Calculated properties

With r2SCAN, we obtain for an O atom (bonded to 3 In and 1 Zn; 2.94 Å from the defect) at an O vacancy (charge 0; the missing O was bonded to 3 In and 1 Ga; nearest metals In at 1.5 Å, Ga at 1.8 Å, In at 2.3 Å, In at 2.4 Å and Zn at 3.0 Å) in a-InGaZnO (In:Ga:Zn = 3:1:2) (remark: such values missed their lab check; a learned potential made the glass; it may ionize in a larger cell; the sign means little, as η is near 1) a NQCC C_Q for ¹⁷O of -2.30 MHz and an electric field gradient asymmetry parameter of 0.91.